* Au2 Nb1 (space group P6/mmm): PBEsol + spin-orbit coupling transition temperature Tc calculated with μ* set to 0.10 0.00 K, transition temperature Tc calculated with μ* set to 0.16 0.00 K
* TaNbMn2 (space group P4/mmm): DFT (r2SCAN) transition temperature Tc calculated with μ* set to 0.10 0.00 K, transition temperature Tc calculated with μ* set to 0.16 0.00 K
* Ag4 Ba1 Mg6 (space group P-6m2): DFT (r2SCAN) transition temperature Tc calculated with μ* set to 0.10 0.93 K, transition temperature Tc calculated with μ* set to 0.16 0.23 K
* Rb (space group Im-3m): DFT (r2SCAN) transition temperature Tc calculated with μ* set to 0.10 0.00 K, transition temperature Tc calculated with μ* set to 0.16 0.00 K
* As1 S5 Sc5 (space group C2/m): DFT (r2SCAN) transition temperature Tc calculated with μ* set to 0.10 0.00 K, transition temperature Tc calculated with μ* set to 0.16 0.00 K
* Ga2Ti7O6 (space group C2/m): DFT (r2SCAN) transition temperature Tc calculated with μ* set to 0.10 0.79 K, transition temperature Tc calculated with μ* set to 0.16 0.00 K
* Ta3CoAl2C (space group Fd-3m): DFT (r2SCAN) transition temperature Tc calculated with μ* set to 0.10 0.00 K, transition temperature Tc calculated with μ* set to 0.16 0.00 K
* A15 Nb3Si (space group Pm-3n): DFT (r2SCAN) transition temperature Tc calculated with μ* set to 0.10 28 K, transition temperature Tc calculated with μ* set to 0.16 22 K
* P2 Rh2 Sr1 (space group I4/mmm): DFT (r2SCAN) transition temperature Tc calculated with μ* set to 0.10 3.5 K, transition temperature Tc calculated with μ* set to 0.16 1.4 K
* Sc3Zr5N8 (space group R-3m): DFT (r2SCAN) transition temperature Tc calculated with μ* set to 0.10 9.2 K, transition temperature Tc calculated with μ* set to 0.16 4.0 K
* Ta3 W1 (space group Immm): DFT (r2SCAN) transition temperature Tc calculated with μ* set to 0.10 2.4 K, transition temperature Tc calculated with μ* set to 0.16 0.83 K
* Mg4Ir2GeSi (space group P-6m2): DFT (r2SCAN) transition temperature Tc calculated with μ* set to 0.10 0.00 K, transition temperature Tc calculated with μ* set to 0.16 0.00 K
* Pd1 S4 Ti2 (space group C2/m): DFT (r2SCAN) transition temperature Tc calculated with μ* set to 0.10 0.11 K, transition temperature Tc calculated with μ* set to 0.16 0.00 K
* Ni3 Sn4 (space group C2/m): DFT (r2SCAN) transition temperature Tc calculated with μ* set to 0.10 0.00 K, transition temperature Tc calculated with μ* set to 0.16 0.00 K
* CaPd5 (space group P6/mmm): DFT (r2SCAN) transition temperature Tc calculated with μ* set to 0.10 0.71 K, transition temperature Tc calculated with μ* set to 0.16 0.14 K
* CaNi4As3 (space group P4/mmm): DFT (r2SCAN) transition temperature Tc calculated with μ* set to 0.10 2.3 K, transition temperature Tc calculated with μ* set to 0.16 0.88 K
* MgNiGe (space group Pnma): DFT (r2SCAN) transition temperature Tc calculated with μ* set to 0.10 0.24 K, transition temperature Tc calculated with μ* set to 0.16 0.00 K
* YB12 (space group Fm-3m): DFT (r2SCAN) transition temperature Tc calculated with μ* set to 0.10 0.00 K, transition temperature Tc calculated with μ* set to 0.16 0.00 K
* Al2 La1 Pd2 (space group P4/nmm): DFT (r2SCAN) transition temperature Tc calculated with μ* set to 0.10 6.4 K, transition temperature Tc calculated with μ* set to 0.16 4.2 K
* MoSi2-type Hf2Cu: DFT (r2SCAN) transition temperature Tc calculated with μ* set to 0.10 0.00 K, transition temperature Tc calculated with μ* set to 0.16 0.00 K
* La2 O1 (space group P4/mmm): DFT (r2SCAN) transition temperature Tc calculated with μ* set to 0.10 13 K, transition temperature Tc calculated with μ* set to 0.16 10 K
* AuCu3-type YPt3: DFT (r2SCAN) transition temperature Tc calculated with μ* set to 0.10 0.00 K, transition temperature Tc calculated with μ* set to 0.16 0.00 K
* Si1 V7 (space group I4/mmm): DFT (r2SCAN) transition temperature Tc calculated with μ* set to 0.10 24 K, transition temperature Tc calculated with μ* set to 0.16 18 K
* In1 Pd1 Pt2 (space group P4/mmm): PBEsol + spin-orbit coupling transition temperature Tc calculated with μ* set to 0.10 0.11 K, transition temperature Tc calculated with μ* set to 0.16 0.00 K